Computed values

According to DFT (PBEsol), ordered TiSe0.5S0.5 [P-3m1, trigonal] (4 + 4 superlattice) has a theoretical bandgap energy of 0.00 eV.
According to rMS-RPBEl, CuRuMg2 [P4/mmm, tetragonal] has a theoretical bandgap energy of 0.00 eV.
According to WC, SnZrSe4 [I-4, tetragonal] has a theoretical bandgap energy of 0.82 eV.
According to DD-RSH-CAM+SOC, YLuBi2O8 [P-1] (2 + 2 superlattice) (remark: doubtful: the result may owe much to the strain of another method's geometry) has a theoretical bandgap energy of 3.42 eV.